First-principles data

We ran optB88-vdW//rev-vdW-DF2 on the surface step Al(Me-amd)(C$_{2}$H$_{5}$)* → Al(C$_{2}$H$_{5}$)* + Me-amd* on the Al/Co-terminated CoAl(110) surface (Me-amd: N,N'-dimethylacetamidinate) (remark: the same calculation in rev-vdW-DF2 missed its lab check) and found that its barrier height from the adsorbed reactant to the transition state is 0.23 eV.